{"compound": "W3MnO12", "space_group": "#2", "method": "r²SCAN+U", "net magnetic moment μ [μB/atom]": 0.00}